DFT results

At the DFT-PBEsol level, In2S2Te [Cc] shows a me* of 0.16 mₑ. At the HSEsol level, monoclinic In4BAs2PSb2 [Cm] (remark: doubtful) shows a me* of 0.05 mₑ. At the r2SCAN+D3(BJ)-ATM level, CuAu-ordered AgInSe2 [P-4m2] (remark: doubtful: the gap is so narrow that the bands may be inverted) shows a me* of 0.04 mₑ. According to HSE06+D3(BJ), rhombohedral CaZnAsCl [R-3m] has a me* of 0.18 mₑ. At the DFT-r2SCAN level, tetragonal NaBeP [P4/nmm] shows a me* of 0.45 mₑ. According to DFT-PBEsol, Ca4CdCuO6 [C2/m] has a me* of 1.77 mₑ. At the HISS level, BaCaTiSnO6 [F-43m] (remark: doubtful) shows a me* of 2.24 mₑ. At the BEEF-vdW level, tetragonal ordered KAl0.5Ga0.5Te2 [I-42m] shows a me* of 0.36 mₑ.